compound	case	method	remark	transition level ε(0/−) measured from the VBM [eV]	transition level ε(−/2−) measured from the VBM [eV]
alpha-gallium nitride	F-Mg pair (F$_{i}$–Mg$_{Ga}$)	DFT (r2SCAN)	Mg_Ga–F_i can rearrange into a lower defect	0.52	0.86